low-density non-crystalline InGaZnO$_{4}$ (mass density 5.53 g/cm³), O atom (bonded to 2 In and 2 Zn; 3.06 Å from the defect) at interstitial H (charge -1; as a hydroxyl; nearest metals In at 2.5 Å, In at 2.7 Å, Zn at 2.7 Å, In at 2.7 Å and In at 2.9 Å) | DFT (r2SCAN) (remark: not checked against measurements; a learned potential made the glass; metals trap two of the electrons, and in HSE06 such forms are almost never as stable as charge +1; includes a lasting rearrangement of the glass; without the cell's charged background, about 0.2 eV higher per unit of positive charge; with the core hole its sign may differ) | initial-state contribution to the O 1s binding energy shift from the average over O atoms in the defect-free film -0.07 eV | initial-state chemical shift of the O 1s XPS binding energy from the same atom's defect-free value -0.36 eV